When In2Se3S2 [Cm] is calculated with LDA, the electron effective mass is 0.19 electron masses.
We ran HSE06 on an arsenic substitutional on tellurium (AsTe) in Li₂PdTeO₆ [R3] (1 of 4 replaced) (remark: doubtful: it includes the strain energy of another functional's geometry) and found that its substitution energy is 1.2 eV.
We ran PBEsol on an iodine substitutional on tellurium (ITe) (site 3 of 5) in TlGe₃SbTe₅ [Cm] (1 of 15 replaced) and found that its substitution energy is 0.1 eV.
We ran r²SCAN on the (010) face of Y₄N₂S₂Se [C2/m] (3.8 Å thick layer) and found that its ionization energy is 5.7 eV.
When the (100) face of CdC₄N₂H₄Cl₂ [C2/m] (5.8 Å thick layer) is calculated with r²SCAN, the surface energy is 0.1 J/m².
When a neutral nickel monovacancy (VNi) (site 1 of 3) in CoPtNi₃Al₃ [Pm] (24-atom simulation cell) is calculated with HSE06, the density of states within about 0.4 eV of the Fermi level is 0.367 states/eV per atom.
We ran r²SCAN on the (110) surface of LaYAl2 [P4/mmm] (15.5 Å film) and found that its surface energy is 1.0 J/m².
We ran r²SCAN on the (001) face of TaIr [I4₁/amd] (10.4 Å thick layer) and found that its work function is 4.4 eV.
We ran HISS on KBH4 [P42/nmc] and found that its computed smallest direct gap is 8.062 eV.
When the (110) face of VRuIrGa [F-43m] (6.4 Å thick layer) is calculated with PBEsol, the magnetic moment is 0.0 μB per atom.
When the (100) face of CaIr₂GaSi [P4/nmm] (8.2 Å thick layer) is calculated with SCAN+rVV10 (remark: doubtful: it includes the strain energy of another functional's geometry), the surface energy is 1.9 J/m².
We ran LDA on Cd substituting for Ag (3-fold site) in Ag2VAsO6 [P-1] (1 in 8) and found that its net spin moment of the cell is 1 μB and its largest spin moment on one atom is 0.262 μB.
We ran r²SCAN on Ge substituting for In (site 1 of 4) in In2AlAs3 [P1] (1 in 12) and found that its substitution energy is 1.5 eV.
When Zn3Se2Te [I-4m2] is calculated with PBE0, the computed widest gap near the Fermi level is 2.623 eV and the computed gap between filled and empty levels is 2.623 eV.
When the (010) surface of In3As2Sb [Cmc21] (11.4 Å film) is calculated with PBEsol, the ionization energy is 4.8 eV.
We ran HSE06 on the (110) face of HfZrAuAg [P4mm] (4.9 Å thick layer) and found that its density of states within about 0.2 eV of the Fermi level is 0.706 states/eV per atom.
When the (110) face of YSc₈ [I4/mmm] (6.9 Å thick layer) is calculated with MS1, the density of states within about 0.2 eV of the Fermi level is 2.020 states/eV per atom.
We ran HSE06 on a neutral B interstitial in HfTi2AlN [Cmcm] (30-atom cell, from the pure elements) (remark: doubtful: it includes the strain energy of another functional's geometry) and found that its formation energy is 0.7 eV.
We ran r²SCAN+SOC on ordered W₀.₂Mo₀.₈Ge₂ [Fmmm] and found that its density of states within about 0.4 eV of the Fermi level is 0.208 states/eV per atom.
When Pb substituting for In (site 2 of 2) in KInCl3 [R-3] (25% Pb) is calculated with PBEsol (remark: doubtful: the moment doesn't fit the electron count, so bands are partly filled on this k-mesh), the net spin moment of the cell is 0.556 μB and the largest spin moment on one atom is 0.156 μB.
We ran HSE12s on the (100) surface of YIrSi3 [I4mm] (4.2 Å film) (remark: doubtful: it includes the strain energy of another functional's geometry) and found that its surface energy is 1.5 J/m².
When a germanium substitutional on aluminum (GeAl) (site 4 of 4) in CaMg₃Al₈ [P3m1] (1 of 24 replaced) is calculated with HSE06, the density of states within about 0.4 eV of the Fermi level is 0.368 states/eV per atom.
We ran r²SCAN on a sheet of AuTlBr4 [C2/m] (4 layers) and found that its electron affinity is 6.0 eV.
When the (010) face of Y₅HfP₆ [C2/m] (5.9 Å thick layer) is calculated with r²SCAN+SOC, the work function is 3.3 eV.
When a neutral platinum monovacancy (VPt) (next to 4 Nb and 8 Pt) in NbPt₆Sn [P4/mmm] (32-atom simulation cell) is calculated with BEEF-vdW, the density of states within about 0.4 eV of the Fermi level is 0.586 states/eV per atom.
We ran r²SCAN on Co₅Pd [P-3m1] and found that its lattice constant a is 2.549 Å and its lattice constant c is 24.62 Å.
When CsB2TaO6 [Pmn21] is calculated with r²SCAN+D3(BJ), the computed widest gap near the Fermi level is 3.954 eV and the computed gap between filled and empty levels is 3.954 eV.
We ran WC on the (11-20) face of ordered Mg₁.₅Zn₁.₅La [R3m] (10.0 Å thick layer) and found that its density of states within about 0.2 eV of the Fermi level is 0.598 states/eV per atom.
We ran r²SCAN on Nb₄AlC₂As [P-6m2] and found that its density of states within about 0.2 eV of the Fermi level is 0.359 states/eV per atom.
When a neutral tin antisite on the zirconium site (SnZr) (site 2 of 2) in ZrSnS₂Se₂ [Cm] (24 atoms per supercell, pure elements as reference) is calculated with PET-OMAD-S (machine-learned potential), the formation energy is 3.1 eV.
When a neutral native yttrium interstitial (Yᵢ) in YPt₃P [Pm] (30-atom simulation cell) is calculated with r²SCAN, the density of states within about 0.4 eV of the Fermi level is 0.374 states/eV per atom.
When Fe substituting for V in Ba2VS4 [I4/mmm] (1 in 5) is calculated with HSE06, the density of states within about 0.4 eV of the Fermi level is 0.331 states/eV per atom, the spin polarisation near the Fermi level is 29.07 %, the net spin moment of the cell is 8.094 μB and the largest spin moment on one atom is 3.944 μB.